First-principles data

formula; space group; case; theory; remark; result
BaIn2; Imma; +0.75% biaxial strain in the (001) plane; WC; -; volume 31.8 Å3/atom
GaAl2N3; P3m1; -1% biaxial strain in the (0001) plane; MS-PBEl; -; volume 10.7 Å3/atom
In3P2As; Imm2; -; HSE06 hybrid DFT; -; calculated min. direct gap 1.015 eV
half-Heusler ScPtSb; F-43m; -3% biaxial strain in the (110) plane; PET-MAD-S 1.6 (machine-learned potential); -; volume 20.6 Å3/atom
LaPd2Al; R-3m; -; r2SCAN meta-GGA; -; "phonon-limited basal-plane resistivity at 300 K 13.32 μΩ·cm; ρc (phonon-limited, 300 K) 33.36 μΩ·cm; e-ph coupling constant 0.381; 300 K electron mean free path 7.797 nm"
Sr2AgAl; Fm-3m; -; revTPSS; -; "DOS within ~0.2 eV of EF 0.810 states/eV per atom; mean Fermi speed 4.345 10⁵ m/s"
HfRhAu2; P4/mmm; -; r2SCAN meta-GGA; -; "DOS within ~0.2 eV of EF 0.793 states/eV per atom; mean Fermi speed 2.863 10⁵ m/s"
Hf3ZrN2S2; P3m1; -; HSE06 hybrid DFT; doubtful: it includes the strain energy of another functional's geometry; formation energy -1.62 eV/atom